Computed values

Within optB86b-vdW, SrCaZr2N4 [Imma, orthorhombic] (remark: doubtful: it includes the strain energy of another functional's geometry) is found to have an enthalpy of mixing ΔH_mix from the Imma end members CaZrN2 and SrZrN2 of 62.48 meV per atom.
Within LDA, Sr3CaZr4N8 [C2/m, monoclinic] (remark: doubtful: it includes the strain energy of another functional's geometry) is found to have an enthalpy of mixing ΔH_mix from the Imma end members CaZrN2 and SrZrN2 of 35.77 meV per atom.